Task: estimate the HISS result for rock-salt InAs (ε_[110] = -4.5%, uniaxial).
Answer: density of states within about 0.2 eV of the Fermi level 0.408 states/eV per atom, mean Fermi velocity 8.999 10⁵ m/s and uniaxial stress, positive in tension -4.000 GPa

Task: estimate the WC result for Zr₂Pd₂Ag₂InAl [P-4m2].
Answer: density of states within about 0.2 eV of the Fermi level 0.426 states/eV per atom

Task: estimate the r2SCAN+SOC result for Nb₆IrAl [Pm-3] (with the lattice vectors of W₆IrAl).
Answer: density of states within about 0.2 eV of the Fermi level 0.780 states/eV per atom

Task: estimate the PBEsol result for Ba₂RuZnN [P4/mmm].
Answer: density of states within about 0.2 eV of the Fermi level 0.532 states/eV per atom, shear modulus (Hill average) 29.64 GPa, Young's modulus (Hill average) 76.83 GPa, elastic constant C11 104.9 GPa, elastic constant C12 13.79 GPa and elastic constant C13 26.17 GPa

Q: What does r2SCAN give for Ca₂Co₂BSi [Immm] ((100) biaxial strain, ε = -2%)?
A: The density of states within about 0.2 eV of the Fermi level is 0.457 states/eV per atom and the mean in-plane stress, positive in tension is -3.163 GPa.

Task: estimate the r2SCAN+SOC result for L12 VPd₃.
Answer: density of states within about 0.2 eV of the Fermi level 1.204 states/eV per atom, largest spin moment on one atom 1.641 μB and largest orbital moment on one atom, in size 0.024 μB

Task: estimate the MS2 result for ScPdGa₅ [P4/mmm].
Answer: density of states within about 0.2 eV of the Fermi level 0.334 states/eV per atom

Task: estimate the LDA result for Pb₄Si₃C [P3m1].
Answer: density of states within about 0.2 eV of the Fermi level 0.278 states/eV per atom, shear modulus (Hill average) 33.89 GPa, Young's modulus (Hill average) 85.92 GPa, elastic constant C11 108.2 GPa, elastic constant C12 42.60 GPa and elastic constant C13 29.20 GPa

Q: What does r2SCAN give for TiHfGaAl [Pmmm]?
A: The density of states within about 0.2 eV of the Fermi level is 0.637 states/eV per atom and the mean Fermi velocity is 4.885 10⁵ m/s.

Q: What does PBEsol give for CuNb₂S₅O [P1] (ε_[010] = +3%, uniaxial)?
A: The density of states within about 0.2 eV of the Fermi level is 0.306 states/eV per atom, the energy relative to the unstrained cell is 2.942 meV/atom and the uniaxial stress, positive in tension is 1.532 GPa.

Q: What does HSE06 give for Mo₂TiSi₃ [Amm2] (ε_[010] = -1.5%, uniaxial)?
A: The density of states within about 0.2 eV of the Fermi level is 0.085 states/eV per atom, the energy relative to the unstrained cell is 3.414 meV/atom and the uniaxial stress, positive in tension is -5.238 GPa.

Task: estimate the vdW-DF2 result for GaAl₄N₂Sb₃ [I-4m2].
Answer: density of states within about 0.2 eV of the Fermi level 0.380 states/eV per atom

Q: What does PBEsol give for La₂CrNiO₆ [R-3]?
A: The density of states within about 0.2 eV of the Fermi level is 0.593 states/eV per atom, the spin polarisation near the Fermi level is 99.98 %, the shear modulus (Hill average) is 59.20 GPa, the Young's modulus (Hill average) is 160.5 GPa, the elastic constant C11 is 270.9 GPa and the elastic constant C12 is 160.0 GPa.

Q: What does r2SCAN give for GaAl₄P₄Bi [R3m]?
A: The density of states within about 0.2 eV of the Fermi level is 0.078 states/eV per atom.

Q: What does LDA+SOC give for LuZn [Pm-3m] (with the lattice vectors of ZrZn)?
A: The density of states within about 0.2 eV of the Fermi level is 1.027 states/eV per atom and the mean Fermi velocity is 2.895 10⁵ m/s.

Task: estimate the r2SCAN+D3(BJ) result for Hf₂PdAl₃ [R-3m].
Answer: density of states within about 0.2 eV of the Fermi level 0.735 states/eV per atom